Computed values

| formula | symmetry | functional | volume per atom [Å³/atom] |
|---|---|---|---|
| CrGaF5 | Immm | MACE-MPA-0 (machine-learned potential) | 13.6 |